Simulation summary

Compound & Symmetry & Method & Remark & Result & experiment \\
\hline
TiSiC2 & R3m & PET-OMat-S (machine-learned potential) & - & second-order elastic constant C44 31.53 GPa & - \\
Ga1 Li2 Pb1 & P4/mmm & PET-OMAD-S (machine-learned potential) & - & second-order elastic constant C44 25.39 GPa; Poisson's ratio (Hill) 0.286; longitudinal sound velocity vl (polycrystalline) 2.962 km s⁻¹; polycrystalline transverse sound velocity 1.621 km s⁻¹; θD from elastic constants 203.5 K & - \\
C1 Hf2 P1 Zr1 & R3m & PET-MAD-S 1.6 (machine-learned potential) & - & second-order elastic constant C44 70.71 GPa; Poisson's ratio (Hill) 0.240; longitudinal sound velocity vl (polycrystalline) 5.062 km s⁻¹; polycrystalline transverse sound velocity 2.962 km s⁻¹; θD from elastic constants 377.9 K & - \\
rock-salt TiC & Fm-3m & AM05 & - & second-order elastic constant C44 170.5 GPa; Poisson's ratio (Hill) 0.214; longitudinal sound velocity vl (polycrystalline) 10.14 km s⁻¹; polycrystalline transverse sound velocity 6.117 km s⁻¹; θD from elastic constants 938.9 K & C44 175 GPa (cubic, single crystal, 298 K), Poisson's ratio 0.187, longitudinal speed of sound 10.09 km/s (ceramic, 96% dense, pulse-echo ultrasonic), transverse speed of sound 6.1 km/s (ceramic, 96% dense, pulse-echo ultrasonic), Debye temperature 845 K (calorimetric, per gram-atom basis, average or preferred value, low-temperature heat capacity) \\
LiInTe2 & P3m1 & PET-MAD-S 1.6 (machine-learned potential) & - & second-order elastic constant C44 5.12 GPa; Poisson's ratio (Hill) 0.332; longitudinal sound velocity vl (polycrystalline) 2.735 km s⁻¹; polycrystalline transverse sound velocity 1.372 km s⁻¹; θD from elastic constants 143.1 K & - \\
HgAg3 & Pm-3m & DFT (LDA) & - & second-order elastic constant C44 46.53 GPa; Poisson's ratio (Hill) 0.390; longitudinal sound velocity vl (polycrystalline) 3.628 km s⁻¹; polycrystalline transverse sound velocity 1.544 km s⁻¹; θD from elastic constants 202.0 K & - \\
Cd3HgS3Se & P3m1 & Stillinger-Weber (force field) & - & second-order elastic constant C44 31.04 GPa; Poisson's ratio (Hill) 0.258; longitudinal sound velocity vl (polycrystalline) 4.261 km s⁻¹; polycrystalline transverse sound velocity 2.434 km s⁻¹; θD from elastic constants 273.2 K & - \\
TiMoN2 & R-3m & PET-OMAD-S (machine-learned potential) & - & second-order elastic constant C44 182.5 GPa; Poisson's ratio (Hill) 0.324; longitudinal sound velocity vl (polycrystalline) 7.789 km s⁻¹; polycrystalline transverse sound velocity 3.971 km s⁻¹; θD from elastic constants 624.2 K & - \\
Li7 O6 V1 & R3 & PET-OMat-S (machine-learned potential) & - & second-order elastic constant C44 71.69 GPa; Poisson's ratio (Hill) 0.257; longitudinal sound velocity vl (polycrystalline) 7.977 km s⁻¹; polycrystalline transverse sound velocity 4.564 km s⁻¹; θD from elastic constants 729.9 K & - \\
Hf1 Mg4 N4 & P-43m & DFT-PBE & - & second-order elastic constant C44 71.73 GPa; Poisson's ratio (Hill) 0.260; longitudinal sound velocity vl (polycrystalline) 7.056 km s⁻¹; polycrystalline transverse sound velocity 4.018 km s⁻¹; θD from elastic constants 562.1 K & - \\
MoSi2-type Ti₂Zn & - & PET-MAD-S 1.6 (machine-learned potential) & doubtful: it relaxed to a cell whose proportions differ from the given one's by over 8% & second-order elastic constant C44 104.3 GPa; Poisson's ratio (Hill) 0.304; longitudinal sound velocity vl (polycrystalline) 5.587 km s⁻¹; polycrystalline transverse sound velocity 2.962 km s⁻¹; θD from elastic constants 390.0 K & - \\
Al3Ga2P3Sb2 & R3m & SevenNet-l3i5 (machine-learned potential) & - & second-order elastic constant C44 29.55 GPa & - \\